DFT results

CeRhSi [P2_13, cubic] / r2SCAN meta-GGA / E_f: -0.99 eV per atom
KFe2F7 [I4/mmm] / r2SCAN meta-GGA / E_f: -2.66 eV per atom
LiMnCrF6 [P-31c] / r²SCAN+U / E_f: -3.08 eV per atom
AlH6Li2Na [R-3, rhombohedral] / r2SCAN meta-GGA / E_f: -0.29 eV per atom
TaNbB2 [Pmc21] / DFT (PBE) / E_f: -0.81 eV per atom
Be5Pt [P6_3mc, hexagonal] / r2SCAN meta-GGA / E_f: -0.47 eV per atom
Br6Cs2Po [Fm-3m, cubic] / r²SCANh / E_f: -1.34 eV per atom
Al3Ca2Sc [P6_3/mmc, hexagonal] / r2SCAN meta-GGA / E_f: -0.27 eV per atom
BaMg5Sb4 [Pmmn, orthorhombic], no spin / r²SCAN+rVV10 / E_f: -0.69 eV per atom
N2O2ThU [R-3m, rhombohedral] / r2SCAN meta-GGA / E_f: -2.76 eV per atom
Hf9Nb3Re2 [P6_3/mmc, hexagonal] / r2SCAN meta-GGA / E_f: -0.09 eV per atom
CBTSe (BaCu2SnSe4) [Ama2, orthorhombic] / DFT (PBE) / E_f: -0.75 eV per atom
BaP3Ru5 [Cmcm, orthorhombic] / DFT (PBE) / E_f: -0.47 eV per atom
AlCu2Li2Sc [Amm2, orthorhombic], no spin / DFT (PBE) / E_f: -0.23 eV per atom
AuCs3Se2 [R-3c, rhombohedral] / DFT (PBE) / E_f: -1.00 eV per atom
FeLiN [Pmn2_1, orthorhombic] / r2SCAN meta-GGA / E_f: -0.42 eV per atom
Sb2SeTe2 [R-3m, rhombohedral] / r²SCAN+rVV10 / E_f: -0.16 eV per atom
Co2Ge3O8 [R-3m, rhombohedral] / r²SCAN+U / E_f: -1.64 eV per atom
strontium nickelate (SrNiO3) [Pnma, orthorhombic] / r²SCAN+U / E_f: -1.87 eV per atom
CuKMnS2 [Cmmm, orthorhombic] / DFT (PBE) / E_f: -0.75 eV per atom
BaSbAs [Cmmm] / r²SCAN+rVV10 / E_f: -0.94 eV per atom
BHgTi [P-3m1, trigonal] / r2SCAN meta-GGA / E_f: -0.58 eV per atom
Sr2CrWO6 [I4/m] / r²SCAN+U / E_f: -2.79 eV per atom
B2BaO6Si [P2_1/c, monoclinic] / r2SCAN meta-GGA / E_f: -2.91 eV per atom
Ba3BiF5Mn [P4/nmm, tetragonal] / r²SCAN+U / E_f: -3.29 eV per atom
Y2Mg7S10 [P-1] / HSE06 hybrid DFT / E_f: -1.76 eV per atom
F3InMg [Pm-3m, cubic] / HSE06 hybrid DFT / E_f: -2.81 eV per atom
rubidium calcium fluoride (RbCaF3) [Pm-3m, cubic] / r²SCAN+rVV10 / E_f: -3.76 eV per atom
rubidium nickel tribromide (RbNiBr3) [P6_3/mmc, hexagonal] / DFT (PBE) / E_f: -0.95 eV per atom
HgMnO6V2 [I4/mmm, tetragonal] / r²SCAN+U / E_f: -2.01 eV per atom
Ba3Ni2NbO9 [R3m] / r²SCAN+U / E_f: -2.38 eV per atom
Sr(ClO3)2 [Fdd2] / r2SCAN meta-GGA / E_f: -0.85 eV per atom; vs expt.: formation enthalpy -766 kJ/mol (single crystal, 298 K)